First-principles data

Formula  Symmetry  Method  Result
FrNi2Se3  R-3m, #166  r²SCAN+rVV10  hole effective mass in the ab plane 2.5 mₑ; c-axis hole mass mh,c 8.8 mₑ
Nb2Se4Zn  C2/m, #12  r²SCAN  zinc 3d density of states at the Fermi energy per eV per zinc atom 0.006; niobium 4d density of states at the Fermi energy per eV per niobium atom 0.92; selenium 4p density of states at the Fermi energy per eV per selenium atom 0.14
Y2TaRu5Si2  P4/mbm  r²SCAN  mean imaginary dielectric constant ε₂ due to interband transitions at wavelengths of 800 to 2500 nm 18
AgIn2Zn2  C2/c, #15  r²SCAN  electronic DOS at the Fermi energy 0.36 per eV per atom
Ti3CTe3  P21/m  r²SCAN+rVV10  electronic DOS at the Fermi energy 0.37 per eV per atom
Ag4GaAl  P-1  r²SCAN  silver 4d density of states at the Fermi energy per eV per silver atom 0.045; gallium 4s density of states at the Fermi energy per eV per gallium atom 0.096; gallium 4p density of states at the Fermi energy per eV per gallium atom 0.36; aluminum 3p density of states at the Fermi energy per eV per aluminum atom 0.38
PdPtS2  Pmna  r²SCAN  Pugh's ratio B/G 4.41; compressional wave velocity 4.50 km s⁻¹; shear wave velocity 1.88 km s⁻¹; vm 2.12 km s⁻¹; Debye temperature 238 K; minimum lattice thermal conductivity κ_min 0.65 W/mK
C23H19N3S2  C2, #5  r²SCAN  r²SCAN energy gap without spin-orbit interaction 2.66 eV
Cl6InPbV  P312, #149  r²SCAN+U+rVV10  hole effective mass in the ab plane 4.6 mₑ; c-axis hole mass mh,c 0.84 mₑ
PaOsSn  P-62m  r²SCAN  electronic DOS at the Fermi energy 0.37 per eV per atom
Ag2Se6TaV2  C2/m, #12  r²SCAN  V-site Vzz -3.84 ×10²¹ V/m²; electric field gradient asymmetry η at the vanadium nucleus 0.76; V NQCC (absolute value) 4.83 MHz; frequency of the uppermost V NQR line 0.971 MHz
NiAs-type NbS  P63/mmc  r²SCAN  mean Nb Bader volume 13.5 Å^3; mean S Bader volume 17.7 Å^3